gaseous CH3NHCHCH3 by ωB97M-V//ωB97X-D3(BJ) (remark: not checked against measurements; the ion is at best metastable) → adiabatic electron affinity -0.45 eV
gaseous SiH3, name: silyl radical by ωB97X-D3(BJ) → Hirshfeld charge on the Si atom 0.20 e, Hirshfeld charge on each H atom -0.07 e, Hirshfeld spin population on the Si atom 0.86, Hirshfeld spin population on each H atom 0.04
GaInO4Zn in P2/m, monoclinic, O self-interstitial complexed with In-site Hf, Ga and Zn ordered in rows, charge +2, spin 1/2, on the In site with 6 O at a mean 2.19 Å, about Cs symmetry, nucleus: O with 1 Zn at 2.00 Å and 3 In at 2.14 to 2.18 Å, 3.95 Å from the atom with the most spin, mean of 2 alike by HSE06 → isotropic ¹⁷O hyperfine coupling a -3.13 MHz, axial ¹⁷O hyperfine coupling b (A∥ = a + 2b) -3.24 MHz, quadrupole coupling eQVzz/h of ¹⁷O 0.94 MHz, field-gradient asymmetry η 0.60, net spin on the atom (in its Voronoi cell) 0.018 electrons, net s spin on the atom (in its PAW sphere) 0.001 electrons
aqueous conversion of [Mn(H2O)6]²⁺ (octahedral, sextet) to [Mn(H2O)7]²⁺ (capped trigonal prismatic, sextet), balancing H2O in the liquid state by ωB97M-V/SMD//B3LYP-D4 with no outer waters (remark: not checked against measurements) → standard Gibbs energy change at 25 °C 15.7 kJ/mol
amorphous In-Zn oxide (In:Zn = 1:1), H atom (neighbours Zn at 1.76 Å (which has 4 O), Zn at 1.85 Å (4 O); nearest O at 2.41 and 2.43 Å) with the most spin in its sphere at interstitial H (charge 0; as H on metal; nearest metals Zn at 1.8 Å, Zn at 1.8 Å, In at 3.6 Å, In at 3.6 Å and Zn at 3.6 Å) by LAK on r2SCAN geometries (remark: a learned potential made the glass; this form is never the stable one in HSE06) → net s spin on the atom (in its PAW sphere) 0.208 electrons
t-HfO2 (001) slab in vacuum (P42/nmc, 6 cation layers), top and bottom surfaces each with 2 NH3 added per 25 Å², Miller indices of the 3.6 × 3.6 × 5.2 Å cell by HSE06 on r2SCAN+rVV10 geometries (remark: not checked against measurements) → energy of the crystal that it was cut from relative to the bulk monoclinic (P21/c) phase 154.7 meV per cation
gas-phase reaction CoCp(CO) + Si(NH2)(OSiH3)3 → CoH(NHSi(OSiH3)3)Cp(CO), second reactant: a molecular model of an amino group on oxide; surface modeled: silicon oxynitride by PBE0-D3(BJ)//ωB97X-D3(BJ) (remark: not checked against measurements) → activation enthalpy at 298 K (from separated reactants, triplet path) 116.4 kJ/mol
aqueous reaction H6F2O4Si4 (SMILES F[Si]1(F)O[SiH2]O[SiH2]O[SiH2]O1) + H2O → SiF2(OH)(OSiH2OSiH2OSiH2OH), in pure water, 1 M undissociated molecules, continuum solvation only by PBE0-D3(BJ)/SMD//B3LYP-D4 (remark: checked against only a few measurements) → Gibbs energy of reaction at 25 °C 24.5 kJ/mol
zinc–molybdenum neutral-atom pair in isolation, minimum-energy electronic state among those found by scalar-relativistic r2SCAN → highest occupied orbital energy (0.7 Å apart) -3.73 eV, highest occupied orbital energy (0.8 Å apart) -3.77 eV, highest occupied orbital energy (0.9 Å apart) -3.80 eV, highest occupied orbital energy (1 Å apart) -3.86 eV, highest occupied orbital energy (1.1 Å apart) -3.94 eV, highest occupied orbital energy (1.2 Å apart) -4.25 eV
clean CoSi2(111) surface with Si–Co–Si trilayer termination, Cl atom (bonded to Ti; Cl-Ti 2.22 Å) of intact adsorbed TiCl4, surface coverage 0.91 nm⁻² by RPBE ΔSCF on r2SCAN+rVV10 geometries (remark: its lab check passed, but had no case like this; at best metastable, as a reacted form is lower) → core-level Cl 2p3/2 binding energy (from the Fermi level, calibrated to one measured line) 198.20 eV
amorphous indium-gallium oxide (3:1 In:Ga), 54 In atoms, melt-quench model no. 2, without defects by r2SCAN (remark: not checked against measurements; a learned potential made the glass) → standard deviation over atoms of the initial-state In 1s shift 0.26 eV, lowest initial-state In 1s binding-energy shift (relative to their mean) -0.59 eV, highest initial-state In 1s binding-energy shift (relative to their mean) 0.61 eV
GaAs in F-43m, intrinsic stacking fault on (111), under 3% compressive strain along the plane's normal, counting the work against that constant stress by r2SCAN → expansion normal to the fault 0.048 Å, step in an electron's potential energy across the fault (going towards the cation face) -0.001 eV
MoO2(HBr)(NH2) adsorbed on Mo/N-terminated β-Mo2N(001) by rev-vdW-DF2 (remark: this method missed its lab check; some starts fell apart, so it may be short-lived) → formation energy (against Mo(s), HBr(g), NH3(g), H2O(g) and H2(g)) -3.56 eV
interstitial H in amorphous In-Ga-Zn oxide (In:Ga:Zn = 1:3:2), mean over 4 sites with 1 Ga + 1 Zn around the site by HSE06 (remark: a learned potential made the glass; probably too shallow; leaves out levels buried in the valence band) → filled Kohn-Sham level of H relative to the conduction band minimum (charge -1) -2.31 eV
wurtzite-structure Al0.67Sc0.33N with 2.08% of its cation sites occupied by La, single-domain, fully relaxed Al31Sc16LaN48 supercell, one special quasi-random structure by PBEsol (remark: not checked against measurements) → elastic constant C11 283 GPa, elastic constant C12 144 GPa, elastic constant C13 130 GPa, elastic constant C33 188 GPa, elastic constant C44 92 GPa
amorphous gallium-zinc oxide (1:1 Ga:Zn), O atom (bonded to 1 Ga and 3 Zn; 2.99 Å from the defect) at interstitial H (charge +1; as a hydroxyl; nearest metals Ga at 2.4 Å, Ga at 2.6 Å, Zn at 2.6 Å, Zn at 2.6 Å and Zn at 2.6 Å) by HSE06 on r2SCAN geometries (remark: such values missed their lab check; a learned potential made the glass; includes a lasting rearrangement of the glass) → quadrupole coupling C_Q of ¹⁷O 3.53 MHz
Zn-site-doped ZnO (P63mc, [Lu]/([Lu]+[Zn]) = 6.25%, N_Lu = 2.6×10²¹ cm⁻³), non-SOC calculation, ordered array of neutral impurities, host at its undoped r2SCAN lattice constants by HSE06 on r2SCAN geometries (remark: not checked against measurements) → shift on doping of the lowest level into which the valence band edge splits -0.616 eV, spectral weight of the lowest level into which the valence band edge splits 8 %, shift on doping of the second-lowest level into which the valence band edge splits -0.029 eV, spectral weight of the second-lowest level into which the valence band edge splits 77 %
4H-CSi, Si-site B complexed with C-site B, 4H polytype, charge -1, spin 1/2, on the hexagonal site of Si and the quasi-cubic site of C, about Cs symmetry, nucleus: C with 1 B at 1.70 Å and 3 Si at 1.89 to 1.91 Å, 2.94 Å from the atom with the most spin by HSE06 → isotropic ¹³C hyperfine coupling a 10.9 MHz, axial ¹³C hyperfine coupling b (A∥ = a + 2b) 4.45 MHz, net spin on the atom (in its Voronoi cell) 0.040 electrons, net s spin on the atom (in its PAW sphere) 0.002 electrons, net p spin on the atom (in its PAW sphere) 0.020 electrons
the reaction cyclo[CCCHCHCH]* → cyclo[CCCCHCH]* + H* on Al/Ir-terminated IrAl(110) by harmonic transition-state theory on optB88-vdW//rev-vdW-DF2 (remark: the same calculation in rev-vdW-DF2 missed its lab check on barriers) → log10 of the forward rate constant in s⁻¹ (200 °C) -5.4, log10 of the forward rate constant in s⁻¹ (300 °C) -2.3, log10 of the forward rate constant in s⁻¹ (400 °C) -0.1, log10 of the backward rate constant in s⁻¹ (300 °C, per site at unit coverages) 8.5
dehydrated amorphous SiO2 with strained, exposed Si sites and 1.4 free OH/nm², I atom (in HfI4; bonded to Hf, and to Si of the surface) of reacted HfI4 (inserted into a surface Si-O bond), surface coverage 0.69 nm⁻² by PBEsol ΔSCF on r2SCAN+rVV10 geometries (remark: its lab check passed, but had no case like this; one small patch, and a learned potential made the glass; the surface is metastable, as it has a lower form; other products may be lower) → core-level I 3d5/2 binding energy (from the vacuum level of the adsorbate-free surface, calibrated to one measured line) 626.20 eV
TaCl5⁻/TaCl5(py) DEA channel (gas phase, intact pyridine as the neutral fragment), py: pyridine by r2SCAN-D4//ωB97X-D3(BJ) (remark: not checked against measurements) → thermochemical threshold energy at 0 K -1.11 eV
gas-phase ion-pair formation e⁻ + Mg(OH)(OtBu) → Mg(OH)⁻ + OtBu⁺ (rearranged) + e⁻ by B2GP-PLYP-D3(BJ)//ωB97X-D3(BJ) (remark: not checked against measurements) → thermochemical threshold energy at 0 K 8.93 eV
gaseous SnCl3(NCO)⁺, doublet, cation of: trichloro(isocyanato)tin by ωB97X-D3(BJ) → zero-point energy 0.415 eV, highest harmonic wavenumber 1960 cm-1
CuAl2 in I4/mcm, Co on Al's site by optB86b-vdW on r2SCAN geometries → magnetic moment of Co 0.53 μB
amorphous In-Ga-Zn-O (In:Ga:Zn = 1:2:1), O atom (bonded to 2 Ga and 1 Zn; 2.52 Å from the defect) at interstitial H (charge -1; as a hydroxyl; nearest metals Ga at 2.3 Å, Zn at 2.3 Å, In at 2.6 Å, Ga at 2.8 Å and Ga at 3.0 Å) by r2SCAN (remark: such values missed their lab check; a learned potential made the glass; it may ionize in a larger cell; metals trap two of the electrons, and in HSE06 such forms are almost never as stable as charge +1) → quadrupole coupling C_Q of ¹⁷O 5.73 MHz, field-gradient asymmetry η 0.41
amorphous indium-zinc oxide (1:2 In:Zn), Zn atom (bonded to 5 O; 3.81 Å from the defect) at an O vacancy (charge +2; the missing O was bonded to 3 In and 2 Zn; nearest metals Zn at 2.2 Å, In at 2.4 Å, In at 2.4 Å, Zn at 2.4 Å and In at 2.6 Å) by LAK on r2SCAN geometries (remark: such values missed their lab check; a learned potential made the glass; the sign means little, as η is near 1) → quadrupole coupling C_Q of ⁶⁷Zn -30.6 MHz
ZrSi in Cmcm, jump of one host Zr atom into a neighboring Zr vacancy, 3.38 Å jump with fractional vector -0.5, -0.21, -0.5 by RPBE (remark: not checked against measurements) → energy barrier 3.15 eV
Sr in place of Hf at the 180° domain wall on (010) in polar orthorhombic (Pca21) HfO2, with the tetragonal pattern reversed and the polar layers in register, which is locally Pbca, charge -2, defect at (0, 0, 0) of the non-polar parent's cell, one defect per 106 Å² of wall, wall moving with oxygen crossing the cation plane by r2SCAN on r2SCAN+rVV10 geometries (remark: not checked against measurements) → barrier for the same area of wall without the defect 1.609 eV
amorphous Al2O3 on amorphous In3GaZn2O8, In atom (bonded to 4 O at 2.04 to 2.12 Å; 3.6 Å from the defect's centre; 4.9 Å into the amorphous In3GaZn2O8 from the interface) at an O vacancy with added 2 H (charge +3; spin moment 1 μB; 1.9 Å into the amorphous In3GaZn2O8 from the interface) in a stack by HSE06 ΔSCF (remark: atoms' shifts narrowly missed their lab check; one small model of the interface; the mean of any spin-split line; includes a wider rearrangement of the stack; the passivant doesn't stay bonded at the defect) → core-level In 3d binding-energy shift (relative to the same atom without the defect) 1.37 eV
clean tungsten (110) surface, trichloro(cyclopentadienyl)hafnium adsorbed on a full inhibitor layer of acetic acid (bound by AcOH → C2H3O2* + ½ H2; 7.4 per nm²), 1.48 nm² supercell by r2SCAN+rVV10 → shortest distance from the molecule's H to an inhibitor's O 2.20 Å, height of the precursor's Hf above the undisturbed layer's top heavy atom 4.0 Å, net Bader charge of the adsorbed molecule -0.01 e
wurtzite CdSe, Cd-site Sb by DD-RSH-CAM → emission width at 300 K (electron capture at charge +2) 0.34 eV
amorphous In-Ga-Zn oxide (In:Ga:Zn = 2:1:2), O atom (bonded to 1 In, 1 Ga and 2 Zn at 1.84 to 2.33 Å), defect-free, quenched sample 4 by HSE06 on r2SCAN geometries (remark: such values missed their lab check; a learned potential made the glass) → quadrupole coupling C_Q of ¹⁷O -4.10 MHz